{"formula": "aqueous cleavage of the Sn-O bond of Sn(CH3)(OH)2-OSn(OH)2CH3 (a cluster model of a tin-oxo resist) by two HF", "case": "3 additional explicit water molecules, 1 M preassociated etchant, incoming ligand binds to the metal first", "xc": "PBE0-D3(BJ)/SMD//B3LYP-D4", "remark": "this method missed its lab check; the change with temperature is unreliable; the metal has fewer neighbors than in many solids, so may react far more easily than its film; the metal may hold too few waters; ωB97M-V's barriers on metals are below measured ones; forms with a further bridge, which can be much lower, were left out", "per-bond log10 TST rate (rate in s⁻¹) for 1 M preassociated etchant at T = 80 °C": 8.2}
{"formula": "aqueous cleavage of the Si-As bond of Si(OH)3-AsH2 (a cluster model of arsenic-doped silicon) by OH⁻", "case": "3 additional explicit water molecules, 1 M etchant, associative mechanism", "xc": "ωB97M-V/C-PCM//B3LYP-D4", "remark": "this method missed its lab check; the change with temperature is unreliable", "common logarithm of the transition-state theory (TST) rate per bond per second in 1 molar etchant at 80 °C": 4.2}
{"formula": "the aqueous cleavage of the Si-N bond of Si(OSiH3)2(OH)-NHSiH3 (a cluster model of silicon oxynitride) by water (helped by H3PO4)", "case": "3 further explicit waters, etchant at 1 mol/L, associative path", "xc": "PBE0-D3(BJ)/SMD//B3LYP-D4", "remark": "this method missed its lab check; the change with temperature is unreliable; ωB97M-V's Si-N barriers are far below those from measured etch rates", "common logarithm of the transition-state theory (TST) rate per bond per second in 1 molar etchant at 80 °C": 2.1, "common logarithm of the transition-state theory (TST) rate per bond per second in 1 molar etchant at 160 °C": 2.1}
{"formula": "aqueous scission of the germanium–oxygen bond in GeCl2(OH)-OGeH3 (a molecular model for GeO2) by HF in the presence of H3O⁺", "case": "associative mechanism, 3 additional explicit waters, preformed etchant complex at 1 mol/L", "xc": "r²SCAN-D4/SMD//B3LYP-D4", "remark": "this method missed its lab check; the change with temperature is unreliable", "per-bond log10 TST rate (rate in s⁻¹) for 1 M preassociated etchant at T = 80 °C": 5.3}